An O atom (bonded to 4 In; 1.81 Å from the defect) at an O vacancy holding one H (charge -1; as H on metal; the missing O was bonded to 4 In; nearest metals Ga at 1.7 Å, In at 1.7 Å, In at 1.8 Å, In at 3.2 Å and Zn at 3.6 Å) in amorphous indium gallium zinc oxide with an atomic ratio of In:Ga:Zn = 4:1:1 was studied in r2SCAN (remark: not checked against measurements; a learned potential made the glass; it may ionize in a larger cell; metals trap two of the electrons, and in HSE06 such forms are almost never as stable as charge +1; without the cell's charged background, about 0.2 eV higher per unit of positive charge; with the core hole its sign may differ), where its initial-state O 1s binding-energy shift (relative to its element's mean in the defect-free film) equals -0.28 eV and its initial-state O 1s binding-energy shift (relative to the same atom without the defect) equals 0.07 eV. An O atom (bonded to 3 In and 1 Zn; 3.39 Å from the defect) at interstitial H (charge +1; as a hydroxyl; nearest metals In at 2.8 Å, In at 2.8 Å, Ga at 2.8 Å, In at 2.9 Å and Ga at 2.9 Å) in amorphous InGaZnO4 of low density (4.75 g/cm³) was studied in r2SCAN (remark: not checked against measurements; a learned potential made the glass; without the cell's charged background, about 0.2 eV higher per unit of positive charge; with the core hole its sign may differ), where its initial-state O 1s binding-energy shift (relative to its element's mean in the defect-free film) equals 0.84 eV and its initial-state O 1s binding-energy shift (relative to the same atom without the defect) equals 0.27 eV. An O atom (bonded to 1 In, 2 Ga and 1 Zn; to 1 In and 2 Ga without the defect; 3.06 Å from the defect) at an O vacancy (charge +2; the missing O was bonded to 1 In, 1 Ga and 1 Zn; nearest metals Zn at 2.0 Å, Ga at 2.5 Å, In at 2.5 Å, Zn at 3.2 Å and Ga at 3.6 Å) in amorphous In-Ga-Zn oxide (In:Ga:Zn = 4:2:3) was studied in r2SCAN (remark: not checked against measurements; a learned potential made the glass; without the cell's charged background, about 0.2 eV higher per unit of positive charge; with the core hole its sign may differ), where its initial-state O 1s binding-energy shift (relative to its element's mean in the defect-free film) equals 0.30 eV and its initial-state O 1s binding-energy shift (relative to the same atom without the defect) equals 0.70 eV. Within r2SCAN, an O atom (bonded to 2 Ga and 1 Zn; 3.32 Å from the defect) at an O vacancy (charge 0; the missing O was bonded to 1 In and 2 Ga; nearest metals In at 1.4 Å, Ga at 2.0 Å, Ga at 2.5 Å, Zn at 3.5 Å and Ga at 3.5 Å) in amorphous indium gallium zinc oxide with an atomic ratio of In:Ga:Zn = 2:3:1 (remark: not checked against measurements; a learned potential made the glass; with the core hole its sign may differ) is found to have an initial-state O 1s binding-energy shift (relative to its element's mean in the defect-free film) of -0.30 eV and an initial-state O 1s binding-energy shift (relative to the same atom without the defect) of 0.05 eV.